DFT results

Task: estimate the r²SCAN result for a sheet of Re2SSe3 (remark: doubtful).
Answer: work function Φ 4.57 eV

Task: estimate the LDA result for a two-dimensional (2D) nanosheet of TiSnSSe3 (+2% uniaxial strain along the shortest lattice vector, other dimensions fixed).
Answer: work function Φ 5.68 eV

Q: What does LDA give for a two-dimensional (2D) nanosheet of V3GeSe8 (remark: doubtful)?
A: The work function Φ is 5.43 eV.

Task: estimate the PBE result for a two-dimensional (2D) nanosheet of CdCoBr4 (strained -2% along both in-plane axes).
Answer: work function Φ 6.04 eV

Q: What does LDA give for a two-dimensional (2D) nanosheet of Cu3GeSe4 (cell parameters taken from Sn3GeSe4) (remark: doubtful)?
A: The work function Φ is 5.81 eV.

Task: estimate the r2SCAN+rVV10 result for a two-dimensional (2D) nanosheet of TaMo3Te8.
Answer: work function Φ 5.11 eV

Q: What does LDA give for a sheet of BiTaO2Se2 (remark: doubtful)?
A: The work function Φ is 5.83 eV.

Q: What does PBEsol+D3(BJ) give for a two-dimensional (2D) nanosheet of SnCuBi4Te8 (remark: doubtful)?
A: The work function Φ is 5.32 eV.

Q: What does PBE give for a two-dimensional (2D) nanosheet of TiZrPTe2 (uniaxially strained in-plane by +4.8%, normal to a shortest lattice vector)?
A: The work function Φ is 5.06 eV.

Q: What does WC give for a two-dimensional (2D) nanosheet of Nb3WS4Se4 (uniaxially strained in-plane by +3%, normal to a shortest lattice vector) (remark: doubtful)?
A: The work function Φ is 5.61 eV.

Task: estimate the PBEsol result for a two-dimensional (2D) nanosheet of GeIn2S2Te2 (cell parameters taken from GeBi2S2Te2) (remark: doubtful).
Answer: work function Φ 5.44 eV

Task: estimate the WC result for a sheet of MoSnSe4 (on the lattice of VSnSe4).
Answer: work function Φ 5.14 eV

Q: What does PBEsol give for a two-dimensional (2D) nanosheet of ZrSnTe4?
A: The work function Φ is 5.19 eV.

Q: What does PBE give for a sheet of WNI (on the lattice of WNBr) (remark: doubtful)?
A: The work function Φ is 4.99 eV.

Task: estimate the PBEsol result for a two-dimensional (2D) nanosheet of ordered VSe1.5Te0.5 (strained -1.2% along both in-plane axes) (remark: doubtful).
Answer: work function Φ 4.96 eV

Task: estimate the HSE06 result for a two-dimensional (2D) nanosheet of hafnium ditelluride (HfTe2) (remark: doubtful: this k-mesh is coarse for a metal).
Answer: work function Φ 4.68 eV

Task: estimate the LDA result for a two-dimensional (2D) nanosheet of NbWS4.
Answer: work function Φ 6.08 eV

Task: estimate the revPBE result for a sheet of NiSnO2Cl2 (+1.5% uniaxial strain along a shortest lattice vector, other dimensions held) (remark: doubtful).
Answer: work function Φ 5.01 eV

Q: What does LDA give for a two-dimensional (2D) nanosheet of NbSSe (cell parameters taken from MoSSe) (remark: doubtful)?
A: The work function Φ is 5.90 eV.

Q: What does LDA give for a two-dimensional (2D) nanosheet of ordered TiTe1.5S0.5?
A: The work function Φ is 5.26 eV.

Task: estimate the PBE+SOC result for a two-dimensional (2D) nanosheet of In2SSeTe (remark: doubtful).
Answer: work function Φ 5.65 eV

Q: What does PW91 give for a two-dimensional (2D) nanosheet of NbMoS4 (uniaxially strained in-plane by +3%, normal to a shortest lattice vector, remaining dimensions unchanged)?
A: The work function Φ is 6.12 eV.

Q: What does LDA give for a two-dimensional (2D) nanosheet of vanadium disulfide (VS2)?
A: The work function Φ is 5.66 eV.

Task: estimate the PBEsol result for a two-dimensional (2D) nanosheet of TiSnSe4 (strained +2.4% along both in-plane axes).
Answer: work function Φ 5.99 eV

Task: estimate the PBE result for a two-dimensional (2D) nanosheet of HfSnSe2Te2 (strained -1% along both in-plane axes) (remark: doubtful).
Answer: work function Φ 5.17 eV

Task: estimate the PBEsol result for a two-dimensional (2D) nanosheet of TaSnS4 (strained +2% along both in-plane axes).
Answer: work function Φ 5.62 eV

Q: What does PBE+rVV10L give for a sheet of Hf3TaS6Se2?
A: The work function Φ is 5.20 eV.

Q: What does PBE give for a two-dimensional (2D) nanosheet of tantalum(IV) sulfide (TaS2)?
A: The work function Φ is 5.92 eV.

Task: estimate the PBEsol result for a two-dimensional (2D) nanosheet of Tl3Ga3Se2STe3 (remark: doubtful).
Answer: work function Φ 4.64 eV

Task: estimate the WC result for a two-dimensional (2D) nanosheet of TiSSe (remark: doubtful).
Answer: work function Φ 5.60 eV

Q: What does r²SCAN give for a two-dimensional (2D) nanosheet of niobium disulphide (NbS2) (strained -1.5% along both in-plane axes)?
A: The work function Φ is 5.41 eV.

Q: What does revPBE give for a two-dimensional (2D) nanosheet of NbSn3S4Se4 (remark: doubtful)?
A: The work function Φ is 5.34 eV.